Computed values

We ran HSE06 on an amorphous Al2O3/bixbyite In2O3(001) heterostructure containing a near-interface C_O center with extra H (located in bixbyite-type In2O3 at a distance of 2.5 Å from interface 1) (remark: one site in one model) and found that its integrated spin density in charge state +2 is 1 μB and its maximum on-site spin moment from Hirshfeld partitioning, on C, charge state +2 is 0.57 μB.
When polar orthorhombic (Pca2_1) Hf0.5Zr0.5O2, Sr on 3.12% of cation sites, compensating O vacancies on 1.56% of O sites, uncompensated O vacancies on 1.56% of O sites (no applied stress, one SQS realization with cell contents Zr16Hf15SrO62) is calculated with PBEsol (remark: not checked against measurements), the VRH bulk modulus is 205 GPa and the shear modulus (Voigt–Reuss–Hill average) is 98 GPa.
We ran r2SCAN+rVV10 on the band of the O-H stretch of hydrogen-bonded OH bonded to Si (one mode per cell) at the reacting site after the step O-H* + (O)2MoCl3* → (O)3MoCl2* + HCl (earlier: MoCl5 binds at O-H and loses Cl as HCl, then the grafted group loses Cl as HCl to another O-H) on amorphous SiO2 with 4.1 OH per nm² (1.5 nm² cell) (remark: not checked against measurements; one small patch, and a learned potential made the glass; the product may have lower forms) and found that its integrated IR absorption intensity per cell, polarised along the surface normal is 8.5 km/mol.
When interstitial N next to a vacancy of Zr in ZrSi2 in Cmcm is calculated with r2SCAN (remark: not checked against measurements), the formation energy relative to the most stable N site in the extreme Zr-rich limit, where a native defect has zero formation energy is 2.54 eV, the formation energy relative to the most stable N site in the extreme Si-rich limit, where a native defect has zero formation energy is 0.00 eV and the defect formation energy relative to the lowest-energy N site, with chemical potentials halfway between their extremes is 0.19 eV.
When Rh at the B position in HfB2 (hafnium diboride) in #191 is calculated with RPBE on r2SCAN geometries (remark: not checked against measurements; may not be converged with the cell's size), the solution energy of Rh relative to bulk Rh and bulk B is 4.20 eV.
We ran r2SCAN+rVV10 on a cluster of 4 tantalum atoms on adsorbate-free CoSi2(111) whose surface is a Si-Co-Si trilayer (lowest-energy flat-lying configuration) and found that its shortest Ta-Ta bond length in the cluster is 2.66 Å, its minimum distance to surface Co atoms is 2.24 Å, its qB(cluster) is 2.89 e, its net spin magnetization of the cluster by Hirshfeld partitioning is 0.5 μB and its E_adh, frozen free-cluster reference (positive = bound) is 21.26 eV.
We ran RPBE on bismuth substituted into the Σ9 (221)[1-10] symmetric tilt grain boundary of fcc aluminum (GB doped with 1 Bi per 0.48 nm², tension along z (GB normal) at 0 K, εxx = εyy = 0, 80-site bicrystal, min. width 5.6 Å, inter-GB distance 14 Å, εzz referred to the undoped bicrystal length, σzz > 0 for tension) (remark: a rearranged structure's, as it has already given way in part) and found that its normal stress σn (ε = 18%) is 6.3 GPa and its normal stress σn (ε = 21%) is 6.6 GPa.
When an O atom (bonded to 2 In and 1 Ga; 3.92 Å from the defect) at interstitial H (charge -1; as H on metal; nearest metals In at 1.7 Å, In at 3.0 Å, Ga at 3.1 Å, Ga at 3.3 Å and Ga at 3.6 Å) in a-InGaZnO (In:Ga:Zn = 2:3:1) is calculated with r2SCAN (remark: such values missed their lab check; a learned potential made the glass; usually not the lowest form at this charge), the ¹⁷O quadrupolar coupling constant C_Q is 4.84 MHz and the asymmetry ηQ of the quadrupole coupling tensor is 0.50.
When the reaction SiHCl3* → SiCl3* + H* on Si-terminated tetragonal WSi2(112) precovered with 14.5 F per nm² (1.24 nm² cell) is calculated with harmonic transition-state theory on optB88-vdW//rev-vdW-DF2 (remark: the same calculation in rev-vdW-DF2 missed its lab check on clean surfaces' barriers; the surface itself rearranges; the layer rearranges into a lower form than its reference; the layer has a lower arrangement that the search missed; counts from the reactant's rearranged layer; may include a further rebuilding of the surface; the barrier may be too low, as DFT didn't follow the whole path; may be too fast, as any rise to the separated fragments isn't counted), the log10 kf(200 °C) in s⁻¹ is -5.3, the log10 kf(300 °C) in s⁻¹ is -2.1 and the log10 kf(400 °C) in s⁻¹ is 0.2.
When the reaction Al(C2H5)2(MeCp)* → Al(C2H5)2* + (MeCp)* on Al-terminated D023-ZrAl3(110) is calculated with harmonic transition-state theory on optB88-vdW//rev-vdW-DF2 (remark: the same calculation in rev-vdW-DF2 missed its lab check on barriers; a reactant or product has no intact minimum), the log10 kf(200 °C) in s⁻¹ is 10.1, the log10 kf(300 °C) in s⁻¹ is 10.5, the log10 kf(400 °C) in s⁻¹ is 10.8 and the log10 of the reaction probability per gas-surface collision at 300 °C is 0.0.
We ran ωB97X-D3(BJ) on the reaction of Mo(CH2CHCH2)4 with SiH4 to form Mo(CH2CHCH2)3(SiH3) and CH3CHCH2 in the gas phase and found that its ΔS‡(298 K, 1 bar) relative to separated reactants on the singlet surface is -127.2 J/(mol K) and its zero-point vibrational energy contribution to the enthalpy of activation from separated reactants along the singlet path is 4.1 kJ/mol.
We ran r2SCAN ΔSCF on r2SCAN+rVV10 geometries on a C atom (bonded to H, 2 C and Mo; C-C 1.39 to 1.42 Å, C-Mo 2.40 Å; one of 5 alike) of intact adsorbed Mo(C6H6)2 on adsorbate-free Ru(0001) (adsorption density 0.99 nm⁻²) (remark: not checked against measurements; partly dissociated, with a bond stretched by over 18%; at best metastable, as a reacted form is lower) and found that its initial-state part of the C 1s shift (relative to C bonded to H, 2 C and Mo in gaseous Mo(C6H6)2, after adding the adsorbate-free surface's work function) is 2.23 eV.
We ran TASK on an O vacancy near the interface of an amorphous HfO2 layer on a WS2 monolayer (interface 2, depth 4.3 Å into a-HfO2, 4 hafnium neighbors) (remark: one site in one model; one charge is only metastable; the same calculation in HSE06 missed its lab check) and found that its E(+1/0) − Ev, 1L-WS2 is 2.65 eV.
We ran ωB97M-V/C-PCM//B3LYP-D4 on the reaction Si(OH)3-OH + F⁻ (Si–O cleavage, aq) (1 M etchant, 6 more waters treated explicitly, associative channel) (remark: this method missed its lab check) and found that its G(reactant complex) − G(separated reactants) at 25 °C is 0.4 kJ/mol, its G(TS1) − G(separated reactants) for Si–F formation at 25 °C is 32.8 kJ/mol, its ΔG of the adduct intermediate with respect to the separate reactants at 25 °C is 19.2 kJ/mol, its free energy of the second transition state (Si–O bond breaking and 2 hydrogen transfers) with respect to the isolated reactants at 25 °C is 60.8 kJ/mol and its ΔGPC relative to isolated reactants (T = 25 °C) is 7.3 kJ/mol.
We ran optB88-vdW//rev-vdW-DF2 on CuCl* → Cu* + Cl* on θ-CuAl2(001) (Al-terminated) with 5.5 Cu/nm² preadsorbed (1.46 nm² surface supercell) (remark: the same calculation in rev-vdW-DF2 missed its lab check on clean surfaces' barriers; the layer has a lower arrangement that the search missed; the surface itself rearranges; the layer rearranges into a lower form than its reference; a lower path, on which other bonds change too, may exist) and found that its Ea,app (from the gas-phase reactant) is -3.42 eV.
We ran r2SCAN on an O atom (bonded to 3 In at 2.04 to 2.09 Å) in amorphous In-Ga-O with In:Ga = 3:1 (defect-free quenched configuration #8) (remark: such values missed their lab check; a learned potential made the glass) and found that its ¹⁷O quadrupolar coupling constant C_Q is 5.19 MHz and its asymmetry ηQ of the quadrupole coupling tensor is 0.45.